Calculated properties

RhCu (R-3m) was studied in r2SCAN, where its CIELAB lightness L* equals 85, its a* value equals 4, its b* value equals 2 and its metric chroma C*ab equals 5.

monoclinic PdSb4 (P2_1/c, no. 14) was studied in r2SCAN+rVV10, where its CIELAB lightness L* equals 79, its a* value equals 1, its b* value equals 0.00 and its metric chroma C*ab equals 1.